Li3Au (Fm-3m), (110) surface, ending in Li3Au over Li3Au | r²SCAN | tensile surface stress averaged over directions 0.1 N/m
GaAl3N4 (Cm), N on Ga's site | HSE06 | transition level above valence band (+2/+1) 1.15 eV | transition level below conduction band (+2/+1) 3.74 eV | transition level above valence band (+1/0) 2.17 eV | transition level below conduction band (+1/0) 2.72 eV | transition level above valence band (0/-1) 2.67 eV | transition level below conduction band (0/-1) 2.22 eV